crystal, system, functional, remark, solution energy relative to a free W atom [eV]
an extra W atom in amorphous SiOₓ with x = 1.5, "charge +3, Fermi level at mid-gap, mean over cells' lowest sites", HSE06 on r2SCAN geometries, not checked against measurements; the glass is a bond-switching model; the glass settled further in some cells; charge or spin leaves the guest in some cells, 2.08